| Crystal | Space group | Theory | Remark | Energy relative to the composition-weighted average of Ni2TeSe3 and Ni2SSe3 in their C2/m forms [meV atom⁻¹] |
|---|---|---|---|---|
| Ni4TeSSe6 | Cm | MACE-MPA-0 (machine-learned potential) | doubtful: it includes the strain energy of another functional's geometry | 4.973 |